* B on C's site with added H near the interface of SiO2 on the polar faces of 4H-SiC, 3.8 Å into the 4H-SiC from interface 1, the Si face, (0001), of 4H-SiC against SiO2: HISS (remark: one site in one model; one charge is only metastable; the same calculation in HSE06 missed its lab check) thermodynamic transition level ε(0/-1) relative to the 4H-SiC valence band maximum 3.93 eV
* amorphous In-Ga oxide (In:Ga = 1:2), Ga atom (bonded to 5 O; 3.76 Å from the defect) at an O vacancy holding one H (charge +1; as H on metal; the missing O was bonded to 3 In and 1 Ga; nearest metals Ga at 1.9 Å, In at 2.1 Å, In at 2.3 Å, In at 2.7 Å and In at 3.6 Å): r2SCAN (remark: not checked against measurements; a learned potential made the glass; without the cell's charged background, about 0.2 eV higher per unit of positive charge; with the core hole its sign may differ) Ga 1s BE shift (initial state only) vs. mean Ga BE of the defect-free film 0.27 eV, initial-state gallium 1s core-electron binding energy minus that of the same atom without the defect 0.16 eV
* V_In + 2H near the interface of a-Al$_{2}$O$_{3}$ on bixbyite In$_{2}$O$_{3}$(001), site in bixbyite In$_{2}$O$_{3}$, depth 3.7 Å, origin at interface 1: TASK (remark: one site in one model; a metastable level in HSE06; the same calculation in HSE06 missed its lab check) charge-transition level (+2/+1) above the valence band edge of bixbyite In$_{2}$O$_{3}$ 0.26 eV
* a-In–Ga–Zn–O with cation ratio In:Ga:Zn = 3:2:1, Ga atom (bonded to 4 O; 3.16 Å from the defect) at an O vacancy holding two H (charge 0; as two H on metals; the missing O was bonded to 1 In and 2 Ga; nearest metals Ga at 2.1 Å, In at 2.1 Å, Ga at 2.4 Å, Ga at 3.2 Å and In at 3.7 Å): r2SCAN (remark: such values missed their lab check; a learned potential made the glass) ⁷¹Ga quadrupolar coupling constant C_Q 22.1 MHz, EFG asymmetry parameter η 0.36